Simulation summary

1. α-PbO$_2$-type TiO$_2$ with 1 In and 1 Ta both substituting for Ti per 16 formula units, lowest arrangement found, stress-free, space group P1: r2SCAN+rVV10 (remark: not checked against measurements; the α-PbO2-type cell's phonons weren't tested) average bond length at the Ti sites 1.940 angstrom, effective coordination number (ECN) of titanium 5.5, average bond length at the Ta sites 1.975 angstrom, effective coordination number (ECN) of tantalum 5.7, average bond length at the In sites 2.120 angstrom, effective coordination number (ECN) of indium 5.9
2. Er/Ta co-substituted rutile TiO$_2$ (1 Er and 1 Ta per 16 f.u., each replacing one Ti), lowest arrangement found, stress-free, space group Cm: r2SCAN+rVV10 (remark: not checked against measurements; the rutile cell can't hold a distortion that may lower it) average bond length at the Ti sites 1.956 angstrom, shortest nearest-neighbour bond length at Ti sites 1.866 angstrom, effective coordination number (ECN) of titanium 5.9, maximum deviation of titanium from its ideal crystallographic position 0.10 angstrom, average bond length at the Er sites 2.165 angstrom, shortest nearest-neighbour bond length at Er sites 2.154 angstrom